When Pt on Si's site next to Se on Si's site in diamond cubic Si [Fd-3m] (charge 0, spin 1, about C3v symmetry, nucleus: Si with 4 Si at 2.36 Å, 5.94 Å from the atom with the most spin, mean of 6 alike) is calculated with DD-PBE0 on HSE06 geometries (remark: the ground state is unsure; sensitive to the k-mesh; rough, as it's sensitive to the k-mesh; the isotropic part lacks core polarization), the Si-29 contact hyperfine constant is -19.7 MHz and the anisotropic HF interaction constant b for ²⁹Si (defined by A∥ = a + 2b) is -2.18 MHz.

When Cl on C's site next to P on Si's site in 4H-SiC [P63mc] (4H polytype, charge -1, spin 1/2, on the hexagonal site of C and the quasi-cubic site of Si, about C1 symmetry, nucleus: Si with 3 C at 1.83 to 1.84 Å and 1 Cl at 2.41 Å, with the most spin) is calculated with hybrid DFT (HSE06) (remark: the isotropic part lacks core polarization), the Si-29 contact hyperfine constant is -89.0 MHz and the anisotropic HF interaction constant b for ²⁹Si (defined by A∥ = a + 2b) is -40.6 MHz.